{"compound": "ordered Ga₀.₇₅Al₀.₂₅P₀.₂₅Sb₀.₇₅", "space_group": "Cm, no. 8", "method": "TASK", "calculated min. direct gap [eV]": 0.865}
{"compound": "Al2 As1 B1 P2", "space_group": "I4̄m2, no. 119", "system": "biaxially strained by -2.4% in the (001) plane", "method": "MGGAC", "calculated min. direct gap [eV]": 1.659}
{"compound": "Br1 Cl3 Si1", "space_group": "Pmn2₁, no. 31", "method": "HSE06+D3(BJ)", "calculated min. direct gap [eV]": 6.433}
{"compound": "Al2 Ca1 O4", "space_group": "Cmcm, no. 63", "method": "r²SCAN", "calculated min. direct gap [eV]": 5.350}
{"compound": "Bi1 La1 O6 Pt1", "space_group": "P312, no. 149", "method": "GGA-PBEsol", "calculated min. direct gap [eV]": 1.507}
{"compound": "Cd3 Se4 Sn1", "space_group": "I4̄2m, no. 121", "system": "+1% strain applied along the [100] axis", "method": "mBEEF", "calculated min. direct gap [eV]": 1.919}
{"compound": "InSiCN", "space_group": "P3m1", "method": "HSE", "calculated min. direct gap [eV]": 2.651}
{"compound": "ordered InSe₀.₅S₀.₅", "space_group": "Cm, no. 8", "system": "+2% axial strain along [010] at fixed cross-section", "method": "DD-r2SCANH", "calculated min. direct gap [eV]": 2.165}